a Si dangling bond (backed by two Si and one O) near the interface of Hf0.5Zr0.5O2/SiO2 on Si(001), 0.6 Å into the Si from interface 1, the upper (001) face of Si against SiO2, total charge 0, reaction: Si• + H2 → Si-H + H by HISS (remark: one path at one site in one model; the same calculation in HSE06 missed its lab check) -> reaction energy from separated reactants to separated products 0.93 eV
interface model 3 of SiO2 on Si(001), Si dangling bond (backed by three Si, a centre of the Pb family) near the interface, 0.9 Å into the Si from interface 1, total charge 0, reaction: Si• + H2 → Si-H + H by r2SCAN (remark: one path at one site in one model; the same calculation in HSE06 missed its lab check) -> reaction energy from separated reactants to separated products 1.22 eV
Si dangling bond back-bonded to two O and one Ge near the SiO2/Ge(001) interface, 1.1 Å into the amorphous SiO2 from interface 2, total charge 0, reaction: Si• + H2 → Si-H + H by LC-ωPBE (remark: one path at one site in one model; the dangling bond's spin starts on another atom; the bonds that change differ from those named; the same calculation in HSE06 missed its lab check) -> reaction energy from separated reactants to separated products 0.63 eV
a Si dangling bond (backed by two N and one O) near the interface of Si2N2O on Si(001), 3.5 Å into the amorphous Si2N2O from interface 1, total charge 0, reaction: Si• + HF → Si-F + H by HSE06 (remark: one path at one site in one model; an end point may not be fully relaxed; not checked against measurements) -> reaction energy from separated reactants to separated products -0.65 eV
As dangling bond with two Ga and one Al back bonds near the interface between Al2O3 and As-terminated GaAs(001), 1.0 Å into the GaAs from interface 2, the lower As-terminated (001) face of GaAs against Al2O3, total charge 0, reaction: As-H + HF → As-F + H2 by r²SCAN+rVV10 (remark: one path at one site in one model; an end point may not be fully relaxed; not checked against measurements) -> reaction energy from separated reactants to separated products -0.55 eV
near-interface N dangling bond with three Ga back bonds for Si3N4 on polar-oriented GaN, 0.8 Å into the GaN from interface 2, the N face, (000-1), of GaN against Si3N4, total charge 0, reaction: N• + H2 → N-H + H by r2SCAN (remark: one path at one site in one model; not checked against measurements) -> reaction energy from separated reactants to separated products -0.16 eV
Si2=N• dangling bond near the Si3N4/polar Al0.25Ga0.75N interfaces, 3.3 Å into the amorphous Si3N4 from interface 2, the N face, (000-1), of Al0.25Ga0.75N against Si3N4, total charge 0, reaction: N• + H2 → N-H + H by RPBE (remark: one path at one site in one model; not checked against measurements) -> reaction energy from separated reactants to separated products 0.61 eV
SiO2/Si0.75Ge0.25(001) strained to Si, Si dangling bond (backed by two Si and one Ge, a centre of the Pb family) near the interface, 0.9 Å into the Si0.75Ge0.25 from interface 1, total charge 0, reaction: Si• + H2 → Si-H + H by HISS (remark: one path at one site in one model; the same calculation in HSE06 missed its lab check) -> reaction energy from separated reactants to separated products 1.02 eV
near-interface trivalent silicon (two Si back bonds, one O back bond), HfO2 on Si(001), 0.4 Å into the Si from interface 1, the upper (001) face of Si against HfO2, total charge 0, reaction: Si• + HCl → Si-Cl + H by RPBE (remark: one path at one site in one model; not checked against measurements) -> reaction energy from separated reactants to separated products 1.31 eV
a Si dangling bond (backed by three Si) near the interface of HfSiO4 on Si(001), 0.5 Å into the Si from interface 2, the lower (001) face of Si against HfSiO4, total charge 0, reaction: Si• + HCl → Si-Cl + H by LC-ωPBE (remark: one path at one site in one model; not checked against measurements) -> reaction energy from separated reactants to separated products 0.60 eV
dangling bond on an N atom bonded to three Ga, near the HfO2–GaN(0001) interface, 1.2 Å into the GaN from interface 2, the N face, (000-1), of GaN against HfO2, total charge 0, reaction: N• + H2 → N-H + H by r²SCAN+rVV10 (remark: one path at one site in one model; not checked against measurements) -> reaction energy from separated reactants to separated products 0.06 eV
a Ge dangling bond (backed by two Ge and one O) near the interface of Al2O3 on Ge(001), 0.9 Å into the Ge from interface 1, the upper (001) face of Ge against Al2O3, total charge 0, reaction: Ge• + HCl → Ge-Cl + H by r2SCAN (remark: one path at one site in one model; not checked against measurements) -> reaction energy from separated reactants to separated products 1.22 eV
a C dangling bond (backed by three Si) near the interface of SiO2 on the polar faces of 4H-SiC, 0.8 Å into the 4H-SiC from interface 2, the C face, (000-1), of 4H-SiC against SiO2, total charge 0, reaction: C• + HCl → C-Cl + H by RPBE (remark: one path at one site in one model; not checked against measurements) -> reaction energy from separated reactants to separated products 3.47 eV
N3≡Ga• dangling bond near the SiO2/GaN polar-face interfaces, 0.7 Å into the GaN from interface 1, the Ga face, (0001), of GaN against SiO2, total charge 0, reaction: Ga• + HCl → Ga-Cl + H by r²SCAN+rVV10 (remark: one path at one site in one model; an end point may not be fully relaxed; not checked against measurements) -> reaction energy from separated reactants to separated products 0.54 eV